gas-phase dissociative ionization e⁻ + Rh(hfac)(CO)2 → Rh(CO)2 + hfac⁺ (rearranged) + 2 e⁻, hfac: hexafluoroacetylacetonato; B2GP-PLYP-D3(BJ)//ωB97X-D3(BJ) (remark: not checked against measurements); thermochemical threshold energy at 0 K 14.59 eV
the gas-phase dissociative ionization e⁻ + Rh(SiH3) → Rh⁺ + SiH3 + 2 e⁻; B2GP-PLYP-D3(BJ)//ωB97X-D3(BJ) (remark: not checked against measurements; an atom's spin-orbit lowering may be too small); thermochemical threshold energy at 0 K 10.23 eV
reaction ReO3(OH)(g) + e⁻ → ReO3⁻(g) + OH(g); B2GP-PLYP-D3(BJ)//ωB97X-D3(BJ) (remark: not checked against measurements); thermochemical threshold energy at 0 K 1.32 eV
gas-phase dissociative electron attachment e⁻ + AlF3(OMe2) → AlF2(OMe2) + F⁻; r2SCAN-D4//ωB97X-D3(BJ) (remark: not checked against measurements); thermochemical threshold energy at 0 K 3.70 eV
gas-phase dissociative ionization e⁻ + GeMe3(NH2) → GeMe3⁺ + NH2 + 2 e⁻; r2SCAN-D4//ωB97X-D3(BJ) (remark: not checked against measurements); thermochemical threshold energy at 0 K 9.91 eV
gas-phase dissociative electron attachment e⁻ + SiPhF3 → SiPhF2 + F⁻; PBE0-D3(BJ)//ωB97X-D3(BJ) (remark: not checked against measurements); thermochemical threshold energy at 0 K 3.50 eV
the gas-phase dissociative ionization e⁻ + AlBr3(C2H4) → AlBr2(C2H4)⁺ + Br + 2 e⁻; B2GP-PLYP-D3(BJ)//ωB97X-D3(BJ) (remark: not checked against measurements); thermochemical threshold energy at 0 K 10.69 eV
process IrH2F2(g) + e⁻ → IrHF2(g) + H⁺(g) + 2e⁻; PBE0-D3(BJ)//ωB97X-D3(BJ) (remark: not checked against measurements); thermochemical threshold energy at 0 K 16.13 eV
gas-phase ion-pair formation e⁻ + SnMe(NH2)3 → Sn(NH2)3⁺ + CH3⁻ + e⁻; B2GP-PLYP-D3(BJ)//ωB97X-D3(BJ) (remark: not checked against measurements; a structure keeps a stray imaginary mode); thermochemical threshold energy at 0 K 9.36 eV
gas-phase electron-impact dissociative ionization e + AlH2(OH) → AlH2⁺ + OH + 2e; CCSD(T)//ωB97X-D3(BJ) (remark: not checked against measurements); thermochemical threshold energy at 0 K 12.68 eV
the gas-phase ion-pair formation e⁻ + NiOI → NiO⁺ + I⁻ + e⁻; PBE0-D3(BJ)//ωB97X-D3(BJ) (remark: not checked against measurements); thermochemical threshold energy at 0 K 8.60 eV
gas-phase dissociative ionization e⁻ + Ge(O)Me → GeO + CH3⁺ + 2 e⁻; r2SCAN-D4//ωB97X-D3(BJ) (remark: not checked against measurements); thermochemical threshold energy at 0 K 10.77 eV
gas-phase ion-pair formation e⁻ + Ta(NtBu)(NEt2)3 → Ta(NEt2)3⁺ + NtBu⁻ + e⁻; B2GP-PLYP-D3(BJ)//ωB97X-D3(BJ) (remark: not checked against measurements); thermochemical threshold energy at 0 K 10.84 eV
gas-phase ion-pair formation e⁻ + SiMe2(NCO) → SiMe2⁺ + NCO⁻ + e⁻; ωB97M-V//ωB97X-D3(BJ) (remark: not checked against measurements); thermochemical threshold energy at 0 K 8.20 eV
gas-phase dissociative ionization e⁻ + BCl3(SMe2) → BCl2(SMe2) + Cl⁺ + 2 e⁻; CCSD(T)//ωB97X-D3(BJ) (remark: not checked against measurements); thermochemical threshold energy at 0 K 17.66 eV
gas-phase dissociative ionization e⁻ + MoO2(OEt) → MoO2 + OEt⁺ (rearranged) + 2 e⁻; r2SCAN-D4//ωB97X-D3(BJ) (remark: not checked against measurements); thermochemical threshold energy at 0 K 10.81 eV